sudovikovite (PtSe2) was studied in LDA, where its lowest optical phonon at the zone centre (negative if imaginary) equals 166.2 cm⁻¹.
Within PBE, Ba2CoReO6 (space group I4/mmm) (on the lattice of Sr2CoReO6) is found to have a net magnetic moment of 0.2 μB/atom.